Formula	Space group	Functional	Intrinsic resistivity at 300 K [μΩ-cm]
Y3IrPd2Al3	P-62m, #189	DFT (r2SCAN)	38.5